Calculations on Cs₂NaYBr₆ (P2₁/c) with r²SCAN+rVV10 yield an EFG tensor eigenvalue Vzz for Cs of -1.08 ×10²¹ V/m², an electric field gradient asymmetry η at the cesium nucleus of 0.89, a magnitude of the Cs quadrupole coupling constant of 0.090 MHz, a highest-frequency Cs NQR line of 0.018 MHz, an EFG tensor eigenvalue Vzz for Na of 0.023 ×10²¹ V/m² and an electric field gradient asymmetry η at the sodium nucleus of 0.25.

Calculations on Ba2Pd6P3 (P-62m) with DFT (r2SCAN) yield a CIELAB lightness L* of 72, a CIELAB a* (+ red, − green) of 3, a colour coordinate b* of -5 and a C* of 6.

Calculations on Fr₂VCl₆ (I4/mmm) with r²SCAN+U+rVV10 yield a V atomic magnetic moment μ(V) of 0.97 μB.

Calculations on ZnMnF₄ (Cc) with r²SCAN+U yield a max. atomic-sphere spin moment ms of 4.24 μB, an average spin splitting within 1 eV below the valence band maximum of 0.072 eV, a mean spin splitting ⟨ΔEs⟩ of the empty bands (lowest 1 eV) of 0.015 eV and an energy of the most stable non-altermagnetic spin configuration with respect to the most stable altermagnetic one of -0.1 meV per magnetic atom.

Calculations on hcp platinum with DFT (r2SCAN) yield a CIELAB lightness L* of 88, a CIELAB a* (+ red, − green) of 2, a colour coordinate b* of 5 and a C* of 6.

With DFT (r2SCAN), we obtain for Mg₃Cu₁₃ (P4mm) (remark: metallic, and in good metals electrons carry most of the heat) a ratio of bulk modulus to shear modulus of 2.37, a compressional wave velocity of 5.05 km s⁻¹, a transverse elastic wave velocity vt of 2.63 km s⁻¹, an average sound velocity of 2.94 km s⁻¹, a Debye temperature of 377 K and a theoretical minimum κL of 1.1 W m⁻¹ K⁻¹.

With DFT (r2SCAN), we obtain for Ti6Zn2CN (Fm-3m) a magnetic polarization J of 0.046 T and a spin polarization ratio at the Fermi level of 0.0 %.

With r²SCAN+rVV10, we obtain for C₁₀H₉BrN₄S (P1̄) a C 2p orbital occupancy per atom of 2.7, a carbon 2p band centre (filled states only, valence band top at zero) of -5.26 eV, a H 1s orbital occupancy per atom of 0.7, a hydrogen 1s band centre (filled states only, valence band top at zero) of -6.11 eV, a N 2p orbital occupancy per atom of 3.1 and a nitrogen 2p band centre (filled states only, valence band top at zero) of -5.24 eV.

Calculations on Ca₂Co₂Ge₂C (C2/m) with DFT (r2SCAN) yield an average QTAIM charge of Ca of 1.39 e, an average QTAIM charge of Co of -0.14 e, an average QTAIM charge of Ge of -0.69 e and an average QTAIM charge of C of -1.14 e.

With DFT (r2SCAN), we obtain for MoNi₆Au (P4/mmm) an average QTAIM charge of Mo of 0.82 e, an average QTAIM charge of Ni of -0.04 e and an average QTAIM charge of Au of -0.56 e.

With DFT (r2SCAN), we obtain for Y₃CuAl₃Sn₂ (P6̄2m) an EFG tensor eigenvalue Vzz for Al of 1.29 ×10²¹ V/m², an electric field gradient asymmetry η at the aluminum nucleus of 0.52, a magnitude of the Al quadrupole coupling constant of 4.59 MHz, a highest-frequency Al NQR line of 1.31 MHz, an EFG tensor eigenvalue Vzz for Sn of -14.7 ×10²¹ V/m² and an electric field gradient asymmetry η at the tin nucleus of 0.00.

With hybrid DFT (HSE06), we obtain for Ba2NiPt4Sn3 (P-4m2) a calculated electronic band gap of 0.00 eV.